Calculated properties

Compound  System  Functional  Remark  Result
hydroxylated monoclinic HfO2(-111), with 2.3 terminal OH and 2.3 bridging OH per nm²  reaction O-H* + V(NMe2)4 → O-V(NMe2)3* + HNMe2 (first ligand exchange), 1.31 nm² cell  HSE06-D3(BJ)//r²SCAN+rVV10  r2SCAN+rVV10 missed its lab check on barriers; a lower path may exist; the path ends above the lowest product, and the step's own rise may be far lower  overall barrier (largest rise from any state to a later one, desorption included) 0.53 eV
trimethylsilylated amorphous SiO₂ (2.1 OSi(CH3)3 nm⁻², 2.1 OH nm⁻²)  etch step (*O)3Si(OH) + HF(g) + NH3(g) → (*O)2SiF(OH) + *OH + NH3(g) (HF breaking the Si-O back bond, with NH3 as the proton's relay), surface Si with pre-reaction bonds to O of 1.60, 1.61, 1.62 and 1.65 Å, of which the 1.61 Å one breaks, lateral cell area 1.45 nm²  HSE06-D3(BJ)//r²SCAN+rVV10  r2SCAN+rVV10 missed its lab check on barriers; a better way to the gas may need less; a lower path may exist; a proton is already shared or passed in the adsorbed state; one patch of a glass that a learned potential made; one site of one small amorphous model  overall barrier (largest rise from any state to a later one, desorption included) 2.26 eV
inward diffusion of S at the Si/Ti-terminated C54-TiSi2(131) surface  axes a < b < c, 1.4 S atoms/nm², from its most stable site on the surface to that 2.15 to 4.3 Å deep  r²SCAN+rVV10 on rescaled rev-vdW-DF2 geometries  not checked against measurements; the saddle leads to a state with a displaced host atom  overall barrier (without zero-point energy) 5.46 eV
penetration of atomic boron into the silicon-terminated (112) surface of tetragonal-phase WSi₂  1.2 B atoms/nm², from the lowest-energy site within 2.15 Å below the surface to the lowest-energy site at a depth of 2.15–4.3 Å  rev-vdW-DF2  not checked against measurements; a lower route may have been missed; the saddle leads to a state with a displaced host atom  overall barrier (without zero-point energy) 1.24 eV; zero-point correction to the barrier -0.02 eV; rate prefactor (300 °C) 7.3e+12 s⁻¹
uncovered (010) surface of beta-phase Ga₂O₃  etch step (*F)(*O)2(*OH)GaF2 → the surface without it + GaF3(g) (GaF3 leaving; once the site has reacted with 3 HF), periodic slab with a lateral area of 1.37 nm²  rev-vdW-DF2//r²SCAN+rVV10  not checked against measurements; it's only for a move to another site; other bonds change too; the saddle may be that of another motion; the surface is metastable, as it has a lower form  overall barrier (largest rise from any state to a later one, desorption included) 3.33 eV
fluorinated (111)-oriented slab of bixbyite Y₂O₃ with 3.1 × 10¹⁴ fluorine atoms per cm²  ligand transfer F* + TiCl4 → Cl* + TiFCl3, which hands Cl to a top Y atom (originally bonded to 3 O and 3 F), lateral cell area of 1.94 nm²  rev-vdW-DF2//r²SCAN+rVV10  r2SCAN+rVV10 missed its lab check on barriers; the ligand ends on another atom; the products lie above the transition state; the reagent may bind far more strongly at the surface's O; the saddle covers only part of the step  overall barrier (largest rise from any state to a later one, desorption included) 1.57 eV
penetration of atomic boron into the silicon-terminated (011) surface of PtSi  cell convention b < a < c, B, 1.3 nm⁻², most stable site with depth d ≤ 2.37 Å → most stable site with 2.37 Å ≤ d ≤ 4.73 Å  BEEF-vdW on rescaled rev-vdW-DF2 geometries  not checked against measurements; a host atom moved far off its site  overall barrier (without zero-point energy) 1.35 eV
bare GaAs(110)  etch step *Ga + *AsH2 + HCl(g) → *Ga-Cl + AsH3(g) (HCl turning AsH2 into AsH3; once the site has reacted with 2 HCl), 1.35 nm² cell  rev-vdW-DF2//r²SCAN+rVV10  not checked against measurements; a better way to the gas may need less; a lower path may exist  overall barrier (largest rise from any state to a later one, desorption included) 0.93 eV
(0001) face of 4H-SiC terminated by hydrogen  reaction Cl(g) + H* → HCl(g) (abstraction by a radical) at a surface Si atom, periodic cell with a 0.98 nm² cross section  HSE06-D3(BJ)//r²SCAN+rVV10 with a ωB97M-V cluster correction  r2SCAN+rVV10 missed its lab check on barriers; no saddle was found  overall barrier (largest rise from any state to a later one, desorption included) 0.18 eV
hydroxylated hexagonal La2O3(0001), with 10.0 OH per nm²  reaction O-H* + Hf(NMe2)4 → O-Hf(NMe2)3* + HNMe2 (first ligand exchange), 1.20 nm² cell  HSE06-D3(BJ)//r²SCAN+rVV10  r2SCAN+rVV10 missed its lab check on barriers; the path ends above the lowest product, and the step's own rise may be far lower  overall barrier (largest rise from any state to a later one, desorption included) 0.59 eV
outward diffusion of O at the Ru(10-11) surface  the most weakly bound atom of an adsorbed layer of 4.5 O atoms/nm² (3 per cell), with the others left on the surface, from its most stable site 2.15 to 4.3 Å deep to that up to 2.15 Å deep  r²SCAN+rVV10 on rescaled rev-vdW-DF2 geometries  not checked against measurements  overall barrier (without zero-point energy) 1.57 eV
inward diffusive transport of F at the mixed Co–Si termination of CoSi₂(110)  8 F adatoms per cell (9.9 per nm²), the least tightly bound one going from its lowest-energy absorbed state up to 2.15 Å deep to the lowest-energy one 2.15–4.3 Å deep, the rest staying on the surface  r²SCAN+rVV10 on rescaled rev-vdW-DF2 geometries  not checked against measurements; the shallow and deep sites lie at nearly one depth; the layer reconstructs the surface, and other reconstructions may be lower  overall barrier (without zero-point energy) 0.61 eV
penetration of atomic fluorine into the silicon-terminated (112) surface of tetragonal-phase MoSi₂  F coverage 9.7 nm⁻² (8 per cell), least strongly bound atom, lowest-energy adsorption site → lowest-energy subsurface site (depth ≤ 2.15 Å), others stay on the surface  BEEF-vdW on rescaled rev-vdW-DF2 geometries  not checked against measurements; a whole plane shifted sideways, so it may depend on the slab's size; a lower route may have been missed  overall barrier (without zero-point energy) 5.98 eV
(011̄2) GaF₃ at the fivefold site  ligand transfer F* + BBr3 → Br* + BFBr2, which hands Br to a top Ga atom (originally bonded to 5 F), lateral cell area of 2.01 nm²  r²SCAN+rVV10  this method missed its lab check on barriers; a lower path may exist; a more strongly bound state lies off this path; the saddle may be that of another motion  overall barrier (largest rise from any state to a later one, desorption included) 0.41 eV
SnO₂(110) (rutile, P4_2/mnm, clean surface)  etch step *Sn + *OH + HCl(g) → *Sn-Cl + H2O(g) (HCl turning OH into H2O; once the site has reacted with 1 HCl), periodic slab with a lateral area of 1.29 nm²  rev-vdW-DF2//r²SCAN+rVV10  not checked against measurements; a better way to the gas may need less; no saddle was found; sensitive to the slab's thickness  overall barrier (largest rise from any state to a later one, desorption included) 2.01 eV
LaF₃(0001) surface  ligand transfer F* + B(OCH3)3 → OCH3* + BF(OCH3)2, which hands OCH3 to a top La atom (originally bonded to 9 F), lateral cell area of 1.33 nm²  r²SCAN+rVV10  this method missed its lab check on barriers; a higher saddle may lie on the way; a lower path may exist; other bonds change too; the saddle covers only a later part of the step  overall barrier (largest rise from any state to a later one, desorption included) 1.64 eV
diffusion of subsurface N toward the Si/Ti-terminated TiSi(210) surface  axes b < c < a, 1.0 N atoms/nm², from its most stable site up to 2.15 Å deep to that on the surface  RPBE on rescaled rev-vdW-DF2 geometries  not checked against measurements; a lower route may have been missed  overall barrier (without zero-point energy) 0.68 eV
adsorbate-free MgO(100)  etch step *Mg + *OH + HBr(g) → *Mg-Br + H2O(g) (HBr turning OH into H2O; once the site has reacted with 1 HBr), periodic slab with a lateral area of 1.41 nm²  rev-vdW-DF2//r²SCAN+rVV10  not checked against measurements; a barrierless path may exist; a higher saddle may lie on the way; includes a rearrangement after desorption  overall barrier (largest rise from any state to a later one, desorption included) 1.20 eV
otherwise H-covered Si(001)-2×1, with one Ga atom just under the site  reaction B2H6(g) → BH3* + BH3(g) (dissociative adsorption) at the two atoms of one dimer (bare Si and bare Si), 2.36 nm² cell  RPBE//r²SCAN+rVV10  r2SCAN+rVV10 missed its lab check on barriers; a lower path may exist; no saddle was found; the path ends above the lowest product, and the step's own rise may be far lower  overall barrier (largest rise from any state to a later one, desorption included) 1.29 eV
Pd(111) with a terrace Br density of 1.0 per nm²  etch step *PdBr + *Br → PdBr2(g) (the Pd is an adatom, and takes Br from the terrace), lateral cell area of 1.05 nm²  rev-vdW-DF2//r²SCAN+rVV10  not checked against measurements; a higher saddle may lie on the way; another form of the site takes a further ligand with no barrier; its electronic state is in doubt; the open-shell product is less sure; the saddle may be that of another motion  overall barrier (largest rise from any state to a later one, desorption included) 3.89 eV
(111)-oriented silicon in which every top surface atom carries one H atom  etch step (*Si)3Si• + XeF2(g) → (*Si)3SiF + XeF(g) (the dangling bond taking F from XeF2), periodic slab with a lateral area of 1.15 nm²  RPBE//r²SCAN+rVV10  r2SCAN+rVV10 missed its lab check on barriers; no saddle was found; other bonds change too; semilocal DFT tends to lower or remove radicals' barriers  overall barrier (largest rise from any state to a later one, desorption included) 2.20 eV
H out-diffusion at the Mo(100) surface  1.3 × 10¹⁴ H atoms/cm², migration from the most favorable site 2.15–4.3 Å deep to the most favorable one no deeper than 2.15 Å  rev-vdW-DF2  this method missed its lab check  overall barrier (without zero-point energy) 0.38 eV; zero-point correction to the barrier -0.04 eV; rate prefactor (300 °C) 1.1e+13 s⁻¹
6-fold site of α-AlF₃(011̄2)  ligand transfer F* + NbCl5 → Cl* + NbFCl4, which hands Cl to a top Al atom (originally bonded to 6 F), lateral cell area of 1.92 nm²  RPBE//r²SCAN+rVV10  r2SCAN+rVV10 missed its lab check on barriers; a higher saddle may lie on the way; a lower path may exist; a more strongly bound state lies off this path  overall barrier (largest rise from any state to a later one, desorption included) 1.07 eV
β-Si₃N₄(0001) surface with 6.0 NH₂/nm² and 6.0 NH/nm²  reaction N-H* + As(NMe2)3 → N-As(NMe2)2* + HNMe2 (first ligand exchange), periodic cell with a 1.50 nm² cross section  r²SCAN+rVV10  this method missed its lab check on barriers; includes a rearrangement after desorption  overall barrier (largest rise from any state to a later one, desorption included) 1.31 eV